Simulation summary

r²SCAN gives Hf6MnFe5 intermetallic (Immm, No. 71) a hafnium 5d density of states at the Fermi energy per eV per hafnium atom of 0.11, a manganese 3d density of states at the Fermi energy per eV per manganese atom of 0.27 and an iron 3d density of states at the Fermi energy per eV per iron atom of 0.17.